DFT results

Q: What does DFT (LDA) give for KH₂PO₃S (Cm)?
A: The direction-averaged hole mass m_h (harmonic mean) is 6.756 m_e.

Task: estimate the PBEsol+U result for KNaMnCl₆ (C2) (UUD spin structure).
Answer: calculated bandgap 1.1 eV

Q: What does PET-MAD-S 1.6 (machine-learned potential) give for FrAgCu₂S₂ (C2/c) (P1̄ site ordering) (remark: doubtful: it relaxed to a cell whose proportions differ from the given one's by over 8%)?
A: The formation energy is -0.6 eV per atom.

Task: estimate the DFT (r2SCAN) result for La₄Al₂O (I4/mmm).
Answer: mass density 5.138 g/cm3, mean nearest-neighbour distance 2.808 Å, a 4.901 Å, c lattice constant 16.84 Å and average of the 9 shortest interatomic distances from the Al site 3.409 Å